r2SCAN meta-GGA predicts that ScY₅ (space group Cmmm) has a mean atomic volume of 32.2 Å3/atom.
r2SCAN+rVV10 predicts that La₂Pb₄O₇ (space group P1̄) has a modulus of rigidity (G) of 17.2 GPa, a Young modulus of 44.0 GPa, a negative ratio of transverse to axial strain of 0.28, a crystallographic density D_x of 8.01 g/cm3, a K of 30.3 GPa and a universal anisotropy factor A_U of 3.5.
r2SCAN meta-GGA gives Pd₂NbHf₃ (space group P4/mmm) a Hf 5d electron count per atom (filled states) of 2.9, a barycentre of the filled part of the Hf 5d band referenced to the Fermi energy of -2.21 eV, a Nb 4d electron count per atom (filled states) of 4.4, a barycentre of the filled part of the Nb 4d band referenced to the Fermi energy of -1.48 eV, a Pd 4d electron count per atom (filled states) of 9.2 and a barycentre of the filled part of the Pd 4d band referenced to the Fermi energy of -4.05 eV.
r2SCAN meta-GGA predicts that Bi2MnGeS6 (space group R3) has an average Bader volume of Bi of 23.1 Å3, an average Bader volume of Mn of 11.4 Å3, an average Bader volume of Ge of 11.8 Å3 and an average Bader volume of S of 25.9 Å3.
r2SCAN shifted to the HSE06 gap predicts that NpRhBa₂S₆ (space group C2/m) has a static index of refraction (electronic only) of 3.07, a clamped-ion dielectric permittivity ε(∞) of 9.44, a refractive index n (λ = 589 nm) of 3.22, a Δn(λ → ∞) of 0.289, a birefringence at 589 nm of 0.502 and a direct optical absorption onset E_onset at 1 μm⁻¹ of 1.13 eV.
r2SCAN+U gives V₃Ca₂O₈ (space group P6₃) an electron effective mass m* of 11.00 m0.
r2SCAN+U predicts that manganese(III) metaphosphate (space group Pccn) has a Mn 3d electron count per atom (filled states) of 4.8, a band center ε_3d − E_VBM of occupied Mn states of -3.52 eV, a P 3p electron count per atom (filled states) of 1.0, a band center ε_3p − E_VBM of occupied P states of -6.25 eV, an O 2p electron count per atom (filled states) of 4.9 and a band center ε_2p − E_VBM of occupied O states of -3.73 eV.
r2SCAN meta-GGA gives La10Ga3As3 (space group P-62m) an EFG V_zz (Ga) of 2.73 ×10²¹ V/m², an EFG asymmetry (Ga) of 0.18, a size of the Ga NMR quadrupolar coupling C_Q of 11.3 MHz, a position of the highest-frequency peak in the gallium NQR spectrum of 5.67 MHz, an EFG V_zz (As) of 6.62 ×10²¹ V/m² and an EFG asymmetry (As) of 0.61.
r2SCAN meta-GGA gives Au₅Cu₂Ca₄ (space group P2/m) an EFG V_zz (Cu) of 5.31 ×10²¹ V/m², an EFG asymmetry (Cu) of 0.18, a size of the Cu NMR quadrupolar coupling C_Q of 28.3 MHz and a position of the highest-frequency peak in the copper NQR spectrum of 14.2 MHz.
r2SCAN+rVV10 gives C₁₄H₂₀CuN₁₀O₈ (space group P1̄) an EFG V_zz (Cu) of -13.3 ×10²¹ V/m², an EFG asymmetry (Cu) of 0.01, a size of the Cu NMR quadrupolar coupling C_Q of 70.8 MHz and a position of the highest-frequency peak in the copper NQR spectrum of 35.4 MHz.
r2SCAN+U gives PuCs₂O₃ (space group Cmc2₁) a distance between the nearest plutonium and oxygen atoms of 2.04 Å and a distance between the nearest cesium and oxygen atoms of 2.98 Å.
r2SCAN+rVV10 predicts that SnGe₂Se₃ (space group P2₁/m) has an energy above the convex hull of 43 meV atom⁻¹, a crystal binding energy relative to isolated atoms of 3.56 eV atom⁻¹, a crystallographic density D_x of 5.47 g/cm3 and a formation enthalpy with spin-orbit coupling of -0.274 eV atom⁻¹.